- Sr2BN2Cl in R-3m: PET-OMAD-S (machine-learned potential) VRH shear modulus G 15.15 GPa, modulus of elasticity (Hill average) 41.22 GPa, elastic modulus C11 85.21 GPa, elastic modulus C12 38.61 GPa, elastic modulus C13 30.94 GPa, elastic modulus C33 74.01 GPa